First-principles data

1. ordered PdGe0.5Si0.5 (Pmn2_1): LAK density of states within about 0.4 eV of the Fermi level 0.251 states/eV per atom
2. NaFeAs (sodium iron arsenide) (P4/nmm), Co incorporated on the Fe sublattice, sublattice concentration 1/8: PBE density of states within about 0.4 eV of the Fermi level 0.577 states/eV per atom
3. Ge7Si (R3), Sb substituting for Ge (site 2 of 3), 3.57% Sb: GFN1-xTB (tight binding) density of states within about 0.4 eV of the Fermi level 0.235 states/eV per atom
4. LaIrIn5 (P4/mmm): optB88-vdW density of states within about 0.4 eV of the Fermi level 0.374 states/eV per atom